{"compound": "(101)-oriented BeK2O2 surface", "space_group": "P21/c", "method": "r2SCAN", "specific surface energy [J/m2]": 0.39}